Calculated properties

According to r²SCAN+rVV10//rev-vdW-DF2, *MoCl<sub>5</sub> + *Si → *MoCl<sub>4</sub> + *SiCl on MoSi<sub>2</sub>(110), tetragonal, Mo/Si-terminated (remark: the same calculation in rev-vdW-DF2 missed its lab check) has an activation energy E<sub>a</sub> (reference: reactants adsorbed separately) of 0.79 eV. According to rev-vdW-DF2, the reaction CH2CHCH(CH2)O* + O* → CH2CCH(CH2)O* + OH* on Rh(100) (remark: this method missed its lab check) has an activation energy E<sub>a</sub> (reference: reactants adsorbed separately) of 1.26 eV. According to optB88-vdW//rev-vdW-DF2, the reaction Ni(tmeda)(CH3)Cl* + H* → Ni(tmeda)Cl* + CH4* on Al-terminated NiAl(100) (tmeda: tetramethylethylenediamine) (remark: the same calculation in rev-vdW-DF2 missed its lab check; a bond is so stretched that an adsorbate may be little more than its pieces) has an activation energy E<sub>a</sub> (reference: reactants adsorbed separately) of 1.21 eV. According to optB88-vdW//rev-vdW-DF2, the reaction Ru(EtCp)2* + H* → Ru(EtCp)* + EtCpH* on Ru(10-11) (EtCpH: 1-ethylcyclopentadiene) (remark: the same calculation in rev-vdW-DF2 missed its lab check; the path may rise further; only an estimate, as no saddle converged) has an activation energy E<sub>a</sub> (reference: reactants adsorbed separately) of 1.55 eV. At the r²SCAN+rVV10//rev-vdW-DF2 level, the reaction PtCl2(CO)2* + H* → PtCl(CO)2* + HCl* on Si-terminated PtSi(011) (axes b < a < c) precovered with 2.5 H per nm² (simulation cell of 1.58 nm² in the surface plane) (remark: the same calculation in rev-vdW-DF2 missed its lab check on clean surfaces' barriers; a pose with a barely broken bond is lower; an adsorbed state may be short-lived; it may split as it lands; the barrier may be too high, as the path starts above the reactants' lowest state) shows an activation energy E<sub>a</sub> (reference: reactants adsorbed separately) of 1.16 eV. According to optB88-vdW//rev-vdW-DF2, the elementary step Al(C<sub>2</sub>H<sub>5</sub>)<sub>3</sub>(ads) + CuI(ads) → Al(C<sub>2</sub>H<sub>5</sub>)<sub>3</sub>I(ads) + Cu(ads) on θ-CuAl<sub>2</sub>(101) (Al/Cu termination) (remark: the same calculation in rev-vdW-DF2 missed its lab check; only an estimate, as no saddle converged) has an activation energy E<sub>a</sub> (reference: reactants adsorbed separately) of 1.12 eV. According to r²SCAN+rVV10//rev-vdW-DF2, the reaction Ir(cod)* + O* → Ir(cyclo[CCH2CH2CHCHCH2CH2CH])* + OH* on Ir(100) (cod: 1,5-cyclooctadiene) (remark: the same calculation in rev-vdW-DF2 missed its lab check) has an activation energy E<sub>a</sub> (reference: reactants adsorbed separately) of 0.74 eV. At the rev-vdW-DF2 level, the step in which adsorbed AlH(CH3)2 and adsorbed RuCl4 react to give adsorbed AlH(CH3)2Cl and adsorbed RuCl3 on Al/Ru-terminated RuAl(110) (remark: this method missed its lab check; close to its periodic image, so may depend on the cell's size; the barrier may be too low, as DFT didn't follow the whole path) shows an activation energy E<sub>a</sub> (reference: reactants adsorbed separately) of 0.87 eV. At the RPBE//rev-vdW-DF2 level, the conversion of adsorbed CCHCH<sub>2</sub>CHCCHCHC and adsorbed oxygen into adsorbed CCHCHCHCCHCHC and adsorbed OH on Pt(111) shows an activation energy E<sub>a</sub> (reference: reactants adsorbed separately) of 1.44 eV. At the r²SCAN+rVV10//rev-vdW-DF2 level, the reaction Al(CH3CH(CH2)CH3)2* + ZrBr4* → Al(CH3CH(CH2)CH3)2Br* + ZrBr3* on Al-terminated D023-ZrAl3(110) (remark: the same calculation in rev-vdW-DF2 missed its lab check; further bonds break past the saddle) shows an activation energy E<sub>a</sub> (reference: reactants adsorbed separately) of 0.83 eV. According to optB88-vdW//rev-vdW-DF2, the reaction MoCp2Cl2* + H* → MoCpCl2* + CpH* on Mo(110) precovered with 11.4 H per nm² (simulation cell of 1.75 nm² in the surface plane) (remark: the same calculation in rev-vdW-DF2 missed its lab check on clean surfaces' barriers; an adsorbed state may be short-lived; only an estimate, as no saddle converged) has an activation energy E<sub>a</sub> (reference: reactants adsorbed separately) of 1.02 eV. At the optB88-vdW//rev-vdW-DF2 level, the reaction Ti(N(CH3)2)2Cl2* + Si* → Ti(N(CH3)2)2Cl* + SiCl* on Si-terminated C54-TiSi2(111) precovered with 8.8 Si per nm² (simulation cell of 1.82 nm² in the surface plane) (remark: the same calculation in rev-vdW-DF2 missed its lab check on clean surfaces' barriers; the search may have missed a lower arrangement of the layer; the barrier may be too low, as DFT didn't follow the whole path) shows an activation energy E<sub>a</sub> (reference: reactants adsorbed separately) of 0.29 eV. At the optB88-vdW//rev-vdW-DF2 level, the reaction Co(iPr-amd)2* + O* → Co(CH3CH(CH2)NC(CH3)NCH(CH3)CH3)(iPr-amd)* + OH* on Co(0001) (iPr-amd: N,N'-diisopropylacetamidinate) (remark: the same calculation in rev-vdW-DF2 missed its lab check) shows an activation energy E<sub>a</sub> (reference: reactants adsorbed separately) of 1.19 eV. According to r²SCAN+rVV10//rev-vdW-DF2, the reaction Nb(CH<sub>3</sub>)<sub>3</sub>Cl<sub>2</sub>* + Si* -> Nb(CH<sub>3</sub>)<sub>3</sub>Cl* + SiCl* on silicon-terminated NbSi<sub>2</sub>(10-12) precovered with 13.7 Si/nm² (simulation cell of 1.53 nm² in the surface plane) (remark: the same calculation in rev-vdW-DF2 missed its lab check on clean surfaces' barriers; an adsorbed state may be short-lived; a ligand has nearly left the adsorbed molecule; the surface itself rearranges; the layer has a lower arrangement that the search missed) has an activation energy E<sub>a</sub> (reference: reactants adsorbed separately) of 0.92 eV. According to r²SCAN+rVV10//rev-vdW-DF2, the reaction TaCl<sub>5</sub>* + Al* -> TaCl<sub>4</sub>* + AlCl* on aluminum-terminated Al<sub>3</sub>Ta(110) precovered with 17.2 Al/nm² (simulation cell of 1.4 nm² in the surface plane) (remark: the same calculation in rev-vdW-DF2 missed its lab check on clean surfaces' barriers; an adsorbed state may be short-lived) has an activation energy E<sub>a</sub> (reference: reactants adsorbed separately) of 0.31 eV. According to r²SCAN+rVV10//rev-vdW-DF2, WF<sub>6</sub>(a) + AlH<sub>2</sub>(a) → WF<sub>5</sub>(a) + AlH<sub>2</sub>F(a) on a W(110) surface (remark: the same calculation in rev-vdW-DF2 missed its lab check; an adsorbed state has a lower form, perhaps behind a barrier; the path may rise further; only an estimate, as no saddle converged) has an activation energy E<sub>a</sub> (reference: reactants adsorbed separately) of 1.40 eV. According to rev-vdW-DF2, the elementary step MoBr<sub>4</sub>(ads) + H(ads) → MoBr<sub>3</sub>(ads) + HBr(ads) on the Si-terminated (110) surface of Mo<sub>5</sub>Si<sub>3</sub> (remark: this method missed its lab check; the path's real top is probably higher; only an estimate, as no saddle converged) has an activation energy E<sub>a</sub> (reference: reactants adsorbed separately) of 2.68 eV.